Computed values

When ScAlN2 (P3m1) is calculated with HSE06 hybrid DFT, the calculated smallest direct gap is 4.650 eV.